Simulation summary

## tetragonal ZrTiAuIn (#99)
DFT-r2SCAN results
states at the Fermi level: 0.75 per eV per atom

## BaZnAs2 (I4/mmm)
r²SCAN+rVV10 results
states at the Fermi level: 0.13 per eV per atom

## SrCa3Pt (Cmmm)
DFT-r2SCAN results
states at the Fermi level: 0.68 per eV per atom

## ScMg8Pt6 (R-3)
DFT-r2SCAN results
states at the Fermi level: 0.35 per eV per atom

## orthorhombic Zr2AgC (#63)
DFT-r2SCAN results
states at the Fermi level: 0.66 per eV per atom

## orthorhombic Y3Ni2Zn9 (#71)
DFT-r2SCAN results
states at the Fermi level: 0.59 per eV per atom

## orthorhombic Sr4V3O10 (#71)
r²SCAN+U results
states at the Fermi level: 0.13 per eV per atom

## hexagonal Hf3MnAl3Ge2 (#189)
DFT-r2SCAN results
states at the Fermi level: 0.36 per eV per atom

## trigonal BaCaAg2Bi2 (#164)
r²SCAN+rVV10 results
states at the Fermi level: 0.016 per eV per atom

## monoclinic RhSnSb (#14)
DFT-r2SCAN results
states at the Fermi level: 0.48 per eV per atom

## hexagonal Gd5CuBi3 (#193)
r²SCAN+rVV10 results
states at the Fermi level: 0.36 per eV per atom

## hexagonal NbIrGa (#189)
DFT-r2SCAN results
states at the Fermi level: 0.37 per eV per atom

## Fe4CoGa (P4/mmm)
DFT-r2SCAN results
states at the Fermi level: 0.54 per eV per atom

## tetragonal CrZn8 (#139)
DFT-r2SCAN results
states at the Fermi level: 0.25 per eV per atom

## Pt3Bi2Se2 (I213)
DFT-r2SCAN results
states at the Fermi level: 0.22 per eV per atom

## Mg2Pt3Si2 (R3m)
DFT-r2SCAN results
states at the Fermi level: 0.51 per eV per atom

## orthorhombic Sc11Ni4Ga9 (#65)
DFT-r2SCAN results
states at the Fermi level: 0.50 per eV per atom

## Sr3Au3Zn2 (Cmcm)
DFT-r2SCAN results
states at the Fermi level: 0.54 per eV per atom

## orthorhombic SrPtBi2 (#65)
r²SCAN+rVV10 results
states at the Fermi level: 0.17 per eV per atom

## Ta3NbGa2B2 (P3m1)
DFT-r2SCAN results
states at the Fermi level: 0.22 per eV per atom

## monoclinic La4RuGa (#15)
DFT-r2SCAN results
states at the Fermi level: 0.65 per eV per atom

## monoclinic Zr2Sn3 (#12)
DFT-r2SCAN results
states at the Fermi level: 0.38 per eV per atom

## tetragonal Ba2Pt4GaSb3 (#115)
DFT-r2SCAN results
states at the Fermi level: 0.55 per eV per atom

## Ti2PdCu (I4/mmm)
DFT-r2SCAN results
states at the Fermi level: 0.74 per eV per atom

## orthorhombic Fe3Pt4Ga (#47)
DFT-r2SCAN results
states at the Fermi level: 0.46 per eV per atom

## NbCr (Pm-3m)
DFT-r2SCAN results
states at the Fermi level: 0.97 per eV per atom

## rhombohedral Ba3Pd8Ag (#160)
DFT-r2SCAN results
states at the Fermi level: 0.50 per eV per atom

## hexagonal Sc6CuSe2 (#189)
DFT-r2SCAN results
states at the Fermi level: 0.95 per eV per atom

## tetragonal Ca2Mg (#139)
DFT-r2SCAN results
states at the Fermi level: 0.94 per eV per atom

## Rh2CuSi (Fm-3m)
DFT-r2SCAN results
states at the Fermi level: 0.34 per eV per atom

## hexagonal Sc4GaGeN2 (#187)
DFT-r2SCAN results
states at the Fermi level: 0.42 per eV per atom

## Y4Ga5Ge2 (P2/m)
DFT-r2SCAN results
states at the Fermi level: 0.45 per eV per atom